Calculated properties

BaSrNiWO6 (space group F-43m) by r2SCAN+U → calculated minimum direct energy gap 3.74 eV, bandgap calculated with spin–orbit coupling (SOC) 3.57 eV
CaPdIn$_{2}$ (space group Cmcm), gap: HSE06 by an index that was given by hand (remark: with an index that was given by hand) → mask ΔBF between two pitches 15.9 nm, absorber thickness for OD = 3 at λ = 193 nm 74 nm, dense-line contrast of the mask 94.3 %, film RI at 193 nm 0.84, extinction coefficient k of the film at 193 nm 1.54
TiV$_{3}$O$_{8}$ (space group P1) by r2SCAN+U → thermal-conductivity-weighted median phonon mean free path Λ$_{50}$ at 300 K (Boltzmann transport, r2SCAN with Hubbard U) 37.8 nm, four-phonon scattering fraction for heat-carrying modes at 300 K from the Boltzmann transport equation with r2SCAN+U 3.9 %
BaRu$_{2}$Ge$_{2}$ (space group Fddd) by r2SCAN with the coupling to phonons → r2SCAN electronic specific heat coefficient γ, including any spin-orbit correction 4.70 mJ/(mol K²)
BaMnTeO6 (space group P312), gap: own, wavelength: 193, period: 100, width: 30, height: 150 by r2SCAN+U, with independent particles → film RI at 193 nm 1.50, extinction coefficient k of the film at 193 nm 0.68
MnCo$_{4}$Ga$_{5}$ (space group P4/mmm), species: O2 by r2SCAN meta-GGA → energy liberated on incorporation of O$_{2}$ 6.89 eV per molecule, gravimetric O$_{2}$ uptake in the first step 1.3 %
Sc2GeTe4 (space group C2/m) by DD-r2SCANH with spin-orbit coupling → calculated E$_{gap}$ 1.21 eV
BiMnAlO$_{5}$ (space group Pbam) by r2SCAN+U → thermal-conductivity-weighted median phonon mean free path Λ$_{50}$ at 300 K (Boltzmann transport, r2SCAN with Hubbard U) 34.6 nm, four-phonon scattering fraction for heat-carrying modes at 300 K from the Boltzmann transport equation with r2SCAN+U 11.9 %
KTbGeS$_{4}$ (space group P2$_{1}$) by r2SCAN meta-GGA → formation enthalpy -1.47 eV per atom
Ag2NiMnO4 (space group P2/m) by PBEsol+U, on the structure from r2SCAN+U → high-frequency relative permittivity 10.05
mercury thioindate thiospinel, (100) surface by r2SCAN meta-GGA (remark: may be polar) → surface energy per unit area 0.51 J m⁻²
Cu$_{2}$InAlS$_{4}$ (space group I-4) by PBEsol, with HSE06's band energies → acoustic phonon contribution to electron resistivity (to the nearest 5%) 5 %, electron transport relaxation time τ$_{e}$ 78 fs, best-axis electron mobility from a full-matrix-element calculation 620 cm² V⁻¹ s⁻¹, thermopower magnitude at an electron density of 10¹⁸ cm⁻³ from the same model 260 uV/K, n-type density-of-states effective mass from HSE06 bands 0.22 mₑ, μ$_{e}$ ⊥ c (tetragonal, trigonal or hexagonal) 620 cm² V⁻¹ s⁻¹
CuBeGaSe$_{3}$ (space group I-42d) by r2SCAN meta-GGA → G 38 GPa, elastic modulus (E) 98 GPa
ε-cobalt monosilicide by r2SCAN, at 300 K with vibrations → vibrationally corrected r²SCAN volume at 300 K 10.64 Å^3/atom
MgMo2O4 (space group Fd-3m) by r2SCAN+U → magnetic moment per atom 0.00 Bohr magnetons per atom
CuMg$_{2}$InSe$_{4}$ (space group I-42m) by DD-r2SCANH with spin-orbit coupling → smallest vertical gap relative to the band gap E$_{g}$, both from DD-r2SCANH 0.00 eV